InAl2C (No. 166) | MACE-MPA-0 (machine-learned potential) | incompressibility: 78 GPa
MnZnF4 (C2/c) | r2SCAN | incompressibility: 75 GPa
GaTaO4 (No. 65) | PET-OMat-S (machine-learned potential) | incompressibility: 180 GPa
LuYO4 (No. 8) | MACE-MPA-0 (machine-learned potential) | incompressibility: 160 GPa